Computed values

Crystal  Symmetry  Functional  Calculated band gap [eV]
BaSrSiS₄  P2₁/m  r2SCAN+rVV10  3.3
Ba₃NbO₆  P1  r2SCAN  1.1
Lu(OH)₂Cl  P2₁/m  r2SCAN+rVV10  5.3
diamond-cubic Ge  -  r2SCAN  0.4